Calculated properties

BaNiO₃ (P6₃mc, No. 186), substitutional Re impurity at the Ni site (Re_Ni), 1 in every 6 substituted | PBEsol+DMFT | max. long-lived d moment (PM state): 1.578 μB | largest instantaneous d-electron local moment: 1.726 μB
AlFeGa₄ (I4/mcm, No. 140), substitutional Cd impurity at the Al site (Cd_Al), 1 in every 4 substituted | PBEsol+DMFT | max. long-lived d moment (PM state): 0.677 μB | largest instantaneous d-electron local moment: 1.798 μB
AsLaORu (P4/nmm, No. 129), substitutional Zr impurity at the La site (Zr_La), 25% Zr-doped | PBEsol+DMFT | max. long-lived d moment (PM state): 0.042 μB | largest instantaneous d-electron local moment: 1.460 μB
CoRe2O8 (P-3m1), sheet, 2 layers | PBEsol+DMFT | max. long-lived d moment (PM state): 2.782 μB | largest instantaneous d-electron local moment: 2.836 μB
Pd₃Ta₂ (I4/mmm, No. 139) | PBEsol+DMFT | max. long-lived d moment (PM state): 0.029 μB | largest instantaneous d-electron local moment: 0.825 μB
CoIr₅NiRu₅ (Imm2, No. 44) | PBEsol+DMFT | max. long-lived d moment (PM state): 0.585 μB | largest instantaneous d-electron local moment: 1.617 μB | quasiparticle mass renormalisation: 1.308
Co₆NiTi (Fm3̄m, No. 225) | PBEsol+DMFT | max. long-lived d moment (PM state): 0.595 μB | largest instantaneous d-electron local moment: 1.618 μB | quasiparticle mass renormalisation: 2.087
CoGeSiZr (R3m, No. 160), substitutional As impurity at the Si site (As_Si), 25% As-doped | PBEsol+DMFT | max. long-lived d moment (PM state): 0.122 μB | largest instantaneous d-electron local moment: 1.335 μB
CrF₆FeTl₂ (I4/mmm, No. 139), substitutional Zn impurity at the Tl site (Zn_Tl), 1 in every 6 substituted | PBEsol+DMFT | max. long-lived d moment (PM state): 3.925 μB | largest instantaneous d-electron local moment: 3.955 μB
CaRuO4 (I41/amd), neutral Ca interstitial, 48-atom cell | PBEsol+DMFT | max. long-lived d moment (PM state): 1.276 μB | largest instantaneous d-electron local moment: 1.950 μB
MnTe₂ (P3̄m1, No. 164) | PBEsol+DMFT | max. long-lived d moment (PM state): 3.320 μB | largest instantaneous d-electron local moment: 3.515 μB
Au₂Nb(112̄0) slab (P6/mmm, No. 191), 4.6 Å thick film | PBEsol+DMFT | max. long-lived d moment (PM state): 0.389 μB | largest instantaneous d-electron local moment: 1.826 μB | quasiparticle mass renormalisation: 1.208